First-principles data

r2SCAN+D4 gives PbFCl-type BiOBr (+1.5% uniaxial strain along [100]) a m$_{e}$* of 0.36 m_0.

DFT (PBE) predicts that CsHfF3 in Pm-3m (remark: doubtful; without LO-TO splitting) has a highest phonon wavenumber at q = 0 (without LO–TO splitting) of 293 1/cm.

MACE-MPA-0 (machine-learned potential) gives ScPb$_{2}$SbO$_{6}$ in P4/mmm, #123 (+1.2% biaxial strain in the (100) plane) a strain-induced change in total energy of 3.201 meV/atom and a direction-averaged in-plane stress σ$_{ip}$ (positive for tension) of 3.028 GPa.

DFT (PBE) gives an ultrathin sheet of HgZnBr$_{4}$ (on the lattice of CdZnBr4) a VBM depth below vacuum of 6.6 eV.